According to DFT-LDA, CN₂Nb₂Ti in Imm2, orthorhombic (remark: doubtful: it includes the strain energy of another functional's geometry) has a formation energy from the elements of -1.4 eV/atom. At the GGA-PBE level, ordered Sn₀.₇₅Ge₀.₂₅O₂ in I4̄2m, tetragonal shows a formation energy from the elements of -1.5 eV/atom. At the GGA-PBE level, BaCu₄O₄Sr in I4̄m2, tetragonal shows a formation energy from the elements of -1.4 eV/atom. At the GGA-PBEsol level, InGaSe2 in I4/mcm shows a formation energy from the elements of -0.5 eV/atom. According to SevenNet-0 (machine-learned potential), Hf₂O₈SiZr in Pmmm, orthorhombic has a formation energy from the elements of -3.1 eV/atom. At the optB86b-vdW level, GeSi2N4 in Pm (remark: doubtful: it includes the strain energy of another functional's geometry) shows a formation energy from the elements of -0.8 eV/atom. According to GGA-PBEsol, AcLa₃ in Pm3̄m, cubic has a formation energy from the elements of 0.0 eV/atom. According to GGA-PBE, Ge₂PdSi₃W₃ in Fmm2, orthorhombic has a formation energy from the elements of 0.0 eV/atom. According to GGA-PBEsol, CsRb3Na2O6 in Pmm2 has a formation energy from the elements of -1.0 eV/atom. At the SevenNet-0 (machine-learned potential) level, BrH₃Li₄O₃ in P2₁/m, monoclinic shows a formation energy from the elements of -1.6 eV/atom. At the GGA-PBEsol level, Mg₆S₅Se in P31m, trigonal shows a formation energy from the elements of -1.4 eV/atom. According to DFT-LDA, GaNi₆PSn in P6̄, hexagonal has a formation energy from the elements of -0.4 eV/atom.